{"compound": "Ru", "space_group": "P63/mmc", "system": "ordered alloy with P on 1 of 16 Ru sites, neutral Ru15P cell of symmetry Pm", "method": "r²SCAN", "remark": "good to about 1 Å³", "volume change per P atom relative to the pure host [Å3]": -0.7}